First-principles data

Crystal	Space group	Case	Functional	Calculated lowest direct band-gap energy E_dir [eV]	observed
zincblende InN	-	+2% strain along [110], no Poisson relaxation	HSEsol	0.299	unstrained InN (zincblende, F-43m): band gap 0.61 eV (direct)
tetragonal ordered Sr0.5Ca0.5S3	P-4	-	HISS+SOC	3.164	-
rhombohedral ZnAlPTe	R3m	-	DFT-PBEsol	1.224	-
trigonal Cs2SnH6	P-3m1	-	r²SCAN+SOC	2.113	-